Simulation summary

| Crystal | Case | Method | Remark | Al···O separation of the attacked centre and the leaving atom [Å] | Distance between the attacked Al and the N of the molecule [Å] | Distance between the N of the molecule and the transferred H [Å] | Interatomic distance between the departing O and the migrating H [Å] |
|---|---|---|---|---|---|---|---|
| amorphous LaAlO3 | reaction Al-O + NH3 → Al-NH2 + H-O of one molecule with one Al-O bond, at one 1.81 Å bond picked as typical, with the attacked Al bonded to 4 O, and the leaving O to 2 Al and 2 La at angles of 94°, 97° and 158° to the bond, at the transition state | r2SCAN+rVV10 | a learned potential made the glass; other bonds change too; the attacked bond doesn't fully break | 1.87 | 2.42 | 2.12 | 0.97 |